r²SCAN+U+rVV10 run on Co2MgKCl8 [P-1] finished: quadrupole coupling size (Mg) = 1.49 MHz, highest NQR line (Mg) = 0.415 MHz, field gradient Vzz (Co) = -5.64 ×10²¹ V/m², field gradient's asymmetry (Co) = 0.06, quadrupole coupling size (Co) = 57.3 MHz, highest NQR line (Co) = 12.3 MHz
r2SCAN run on ZrTi4Ru [C2/m] (remark: metallic, and in good metals electrons carry most of the heat) finished: bulk over shear modulus = 2.02, longitudinal sound speed = 5.97 km/s, transverse sound speed = 3.26 km/s, mean sound speed = 3.64 km/s, Debye temperature = 419 K, minimum lattice thermal conductivity = 1.0 W/(m K)
r2SCAN run on La2Pd3Al4Si [P-4m2] finished: electrons per atom (filled shells, Al 3p) = 2.1, band centre from the Fermi level (filled shells, Al 3p) = -2.82 eV, electrons per atom (filled shells, Si 3p) = 2.9, band centre from the Fermi level (filled shells, Si 3p) = -3.55 eV
r²SCAN shifted to the HSE06 gap run on SnBi12O20 [I23] finished: onset of direct absorption at 10 per μm = 4.12 eV, direct absorption at 589 nm = 0.00 per μm, efficiency of an ideal solar cell 0.5 μm thick by direct absorption = 0.0 %
r²SCAN+rVV10 run on cesium tellurite [P321] finished: computed least direct gap with spin-orbit coupling = 3.97 eV
r²SCAN shifted to the HSE06 gap run on Y3Mg2VS8 [R-3m] finished: computed onset above band gap = 0.21 eV, onset of direct absorption at 10 per μm = 4.06 eV, direct absorption at 589 nm = 0.00 per μm, efficiency of an ideal solar cell 0.5 μm thick by direct absorption = 12.6 %
r2SCAN run on Au3Ba8N [C222] finished: elastic constant (C44) = 6.2 GPa, elastic constant (C55) = 9.4 GPa, elastic constant (C66) = 8.1 GPa
GW (G₀W₀@r²SCAN) run on orthorhombic silicon disulfide finished: computed least direct gap = 5.31 eV, quasiparticle weight at valence top = 0.78, quasiparticle weight at conduction bottom = 0.81
r2SCAN run on Rh4IrPt3 [C2/m] finished: elastic constant (C11) = 470 GPa, elastic constant (C12) = 218 GPa, elastic constant (C13) = 182 GPa, elastic constant (C22) = 443 GPa, elastic constant (C23) = 218 GPa, elastic constant (C33) = 472 GPa
r2SCAN run on SnAuMg2La [I4mm] finished: plasma frequency = 3.47 eV, rms Fermi velocity = 5.30 ×10⁵ m/s, resistivity times mean free path = 23.0 ×10⁻¹⁶ Ω m², lowest plasma frequency = 2.65 eV, highest plasma frequency = 3.81 eV, resistivity times mean free path along best axis = 20.2 ×10⁻¹⁶ Ω m²
r2SCAN run on Sn2PdMgBa [P4/nmm] finished: electrons per atom (filled shells, Sn 5p) = 3.4, band centre from the Fermi level (filled shells, Sn 5p) = -2.08 eV
r2SCAN run on ZrHfSi [Fmmm] finished: quadrupole coupling size (Zr) = 17.8 MHz, highest NQR line (Zr) = 5.31 MHz, field gradient Vzz (Si) = 4.53 ×10²¹ V/m², field gradient's asymmetry (Si) = 0.03
r2SCAN run on Nb5W4Rh [P4/mmm] (remark: metallic, and in good metals electrons carry most of the heat) finished: bulk over shear modulus = 3.32, longitudinal sound speed = 5.10 km/s, transverse sound speed = 2.37 km/s, mean sound speed = 2.66 km/s, Debye temperature = 310 K, minimum lattice thermal conductivity = 0.84 W/(m K)
r2SCAN run on Rh2ZnSi [P4/mmm] finished: shear modulus = 79.0 GPa, Young's modulus = 210 GPa, Poisson ratio = 0.33, density = 9.58 g/cm³, hydrostatic bulk modulus = 204 GPa, universal anisotropy index = 1.0
r²SCAN shifted to the HSE06 gap run on FeGa2Se3S [P1] finished: refractive index at 589 nm (at 53° from b) = 2.45, refractive index at 589 nm (at 29° from c) = 2.49, refractive index at 589 nm (at 48° from b) = 2.49
r²SCAN+rVV10 run on Rb5OIBr2 [Immm] finished: gap slope with pressure = 19.1 meV/GPa, computed gap slope with log volume = -0.29 eV, computed least direct gap slope with log volume = -0.29 eV, hydrostatic bulk modulus = 15.1 GPa
r²SCAN+U run on Co2AgAc3O9 [Cc] finished: electron mass (along a) = 1.7 m_e, electron mass (along b) = 2.4 m_e
r²SCAN shifted to the HSE06 gap run on Pu3NdNa4S8 [R-3m] finished: refractive index at long wavelengths = 2.27, electronic permittivity = 5.14, refractive index at 589 nm = 2.46, birefringence at long wavelengths = 0.251, birefringence at 589 nm = 0.397, onset of direct absorption at 1 per μm = 2.33 eV
r2SCAN run on PdCaTe [P63/mmc] finished: mean Bader charge (Ca) = 1.46 e, mean Bader charge (Pd) = -0.66 e, mean Bader charge (Te) = -0.80 e
r2SCAN run on Ce3CBi [Pm-3m] finished: plasma frequency = 3.46 eV, rms Fermi velocity = 2.82 ×10⁵ m/s, resistivity times mean free path = 14.3 ×10⁻¹⁶ Ω m², spin polarisation of current = -39 %
r²SCAN+U run on CrMn2ZnO6 [P1] finished: magnetisation = 1.18 T, spin polarisation at Fermi level = 100 %
r2SCAN run on Sb4O10SH2 [Pca21] finished: electron density of states mass = 1.1 m_e, effective density of conduction states at 300 K = 2.9e+19 per cm³, distance to the next conduction band = 0.06 eV, hole mass = 2.4 m_e, hole density of states mass = 3.3 m_e, effective density of valence states at 300 K = 1.5e+20 per cm³
r2SCAN run on BiAg3O3 [I41] finished: electrons per atom (filled shells, O 2p) = 5.0, band centre from the valence band top (filled shells, O 2p) = -3.25 eV
r²SCAN+rVV10 run on AgAu2AlTe4 [I-42m] finished: field gradient Vzz (Te) = -13.5 ×10²¹ V/m², field gradient's asymmetry (Te) = 0.43